First-principles data

monoclinic HfTi2GeO8 in Pm, neutral vacancy on the O sublattice (site 7 of 8), 24-atom host supercell, chemical potentials taken from the elemental phases / MACE-MPA-0 (machine-learned potential) (remark: doubtful) / defect formation energy 5.4 eV
monoclinic In3AlP2As2 in C2, neutral vacancy on the As sublattice, 32-atom host supercell, chemical potentials taken from the elemental phases / BEEF-vdW (remark: doubtful: it includes the strain energy of another functional's geometry) / defect formation energy 2.3 eV
tetragonal FeCo2Pt in P4/mmm, neutral Co on the Pt site, 32-atom host supercell, chemical potentials taken from the elemental phases / DFT-r2SCAN / defect formation energy 0.8 eV
triclinic Ca3Mg7In4 in P-1, neutral Ca on the Mg site (next to 2 Ca, 3 In and 5 Mg), 28-atom host supercell, chemical potentials taken from the elemental phases / TM (remark: doubtful: it includes the strain energy of another functional's geometry) / defect formation energy 0.2 eV
InGaSeTe in R3m, neutral In vacancy (next to 1 Ga and 3 Te), 32-atom cell, from the pure elements / MS0 (remark: doubtful: it includes the strain energy of another functional's geometry) / defect formation energy 2.2 eV
tetragonal TiCuSb in I4/mmm, neutral vacancy on the Ti sublattice, 30-atom host supercell, chemical potentials taken from the elemental phases / DFT-HSE06 (remark: doubtful: it includes the strain energy of another functional's geometry) / defect formation energy 0.4 eV
tetragonal CuGaAl in P4/nmm, neutral vacancy on the Ga sublattice, 24-atom host supercell, chemical potentials taken from the elemental phases / DFT-PBEsol / defect formation energy 1.7 eV
tetragonal Ti2MnFePt2Al2 in P-4m2, neutral Ti on the Fe site, 32-atom host supercell, chemical potentials taken from the elemental phases / DFT-r2SCAN (remark: doubtful) / defect formation energy 0.1 eV
MgTa3Fe8 in Cm, neutral Fe vacancy (site 2 of 4), 36-atom cell, from the pure elements / N12 (remark: doubtful: it includes the strain energy of another functional's geometry) / defect formation energy 2.6 eV
trigonal MgScCu2Ga2 in P-3m1, neutral Mg on the Cu site, 36-atom host supercell, chemical potentials taken from the elemental phases / DFT-r2SCAN / defect formation energy 0.6 eV
trigonal MoVS3Se in P3m1, neutral vacancy on the Mo sublattice (next to 6 S), 36-atom host supercell, chemical potentials taken from the elemental phases / HSE06+D3(BJ) (remark: doubtful: it includes the strain energy of another functional's geometry) / defect formation energy 7.2 eV
Ba5Pt2In in Fmmm, neutral Ba vacancy (14-fold site), 32-atom cell, from the pure elements / DFT-r2SCAN / defect formation energy 0.4 eV
tetragonal La2Zn4GaAl3 in P-4m2, neutral Zn on the La site, 30-atom host supercell, chemical potentials taken from the elemental phases / DFT-HSE06 (remark: doubtful: it includes the strain energy of another functional's geometry) / defect formation energy 4.4 eV
orthorhombic Ag2Cu3Al8 in Cmmm, neutral Ag on the Cu site (14-fold site), 26-atom host supercell, chemical potentials taken from the elemental phases / r2SCAN+rVV10 / defect formation energy 0.8 eV
Ta2Mo3S10, neutral Mo on the Ta site (site 2 of 2) in a sheet, 30-atom host supercell, chemical potentials taken from the elemental phases / r2SCAN+D3(BJ)-ATM / defect formation energy 0.7 eV
cubic MgTaRuCo in F-43m, neutral Co on the Mg site, 32-atom host supercell, chemical potentials taken from the elemental phases / TM (remark: doubtful: it includes the strain energy of another functional's geometry) / defect formation energy 0.8 eV
monoclinic MgZn7SSe7 in Cm, neutral S self-interstitial, 32-atom host supercell, chemical potentials taken from the elemental phases / SevenNet-0 (machine-learned potential) / defect formation energy 1.5 eV
monoclinic Cd2Zn4S5Se in Cm, neutral Se self-interstitial, 36-atom host supercell, chemical potentials taken from the elemental phases / DFT-HSE06 / defect formation energy 1.9 eV
trigonal TiSi3TaC5 in P3m1, neutral vacancy on the Ti sublattice, 40-atom host supercell, chemical potentials taken from the elemental phases / DFT (LDA) (remark: doubtful: it includes the strain energy of another functional's geometry) / defect formation energy 6.1 eV
trigonal Pt2AgTe3 in P-3m1, neutral Te on the Pt site (next to 2 Ag and 4 Te), 36-atom host supercell, chemical potentials taken from the elemental phases / DFT-r2SCAN / defect formation energy 1.4 eV
cubic WCrFeAl in F-43m, neutral Cr on the Al site, 32-atom host supercell, chemical potentials taken from the elemental phases / DFT-PBEsol / defect formation energy 0.2 eV
PbSn2ZnS4 in Cm, neutral Sn vacancy (3-fold site), 32-atom cell, from the pure elements / SCAN (remark: doubtful: it includes the strain energy of another functional's geometry) / defect formation energy 1.7 eV
orthorhombic RaAg2SnSe4 in I222, neutral Se on the Sn site, 32-atom host supercell, chemical potentials taken from the elemental phases / DFT-r2SCAN / defect formation energy 2.8 eV
rhombohedral TaW4S9Te in R3m, neutral vacancy on the W sublattice (site 1 of 4), 45-atom host supercell, chemical potentials taken from the elemental phases / DFT-HSE06 (remark: doubtful: it includes the strain energy of another functional's geometry) / defect formation energy 6.2 eV
trigonal In2GeSTe2 in P3m1, neutral vacancy on the Te sublattice (next to 6 In), 24-atom host supercell, chemical potentials taken from the elemental phases / DFT-PBEsol / defect formation energy 0.9 eV
monoclinic LaAuS2 in Pc, neutral S self-interstitial, 32-atom host supercell, chemical potentials taken from the elemental phases / DFT (LDA) (remark: doubtful: it includes the strain energy of another functional's geometry) / defect formation energy -0.6 eV
orthorhombic Ta3Ru4Cu in Pmmm, neutral vacancy on the Ru sublattice (next to 6 Ru and 8 Ta), 32-atom host supercell, chemical potentials taken from the elemental phases / DFT-PBEsol / defect formation energy 2.0 eV
monoclinic AgSn4 in C2/m, neutral vacancy on the Sn sublattice, supercell size: 30 atoms, chemical potential limit: Sn-rich / DFT (LDA) / defect formation energy 0.6 eV
cubic ZrMoZn4 in F-43m, neutral Zr on the Zn site, 24-atom host supercell, chemical potentials taken from the elemental phases / DFT-r2SCAN / defect formation energy 1.4 eV
tetragonal Na6S2O9 in I4/mmm, neutral vacancy on the O sublattice (6-fold site), 34-atom host supercell, chemical potentials taken from the elemental phases / DFT-HSE06 / defect formation energy 5.1 eV
tetragonal BaHAt in P4/nmm, neutral vacancy on the H sublattice, 24-atom host supercell, chemical potentials taken from the elemental phases / DFT-PBEsol / defect formation energy 1.1 eV
tetragonal TiNbAu in P4/nmm, neutral Nb on the Ti site, 24-atom host supercell, chemical potentials taken from the elemental phases / DFT-r2SCAN / defect formation energy 0.5 eV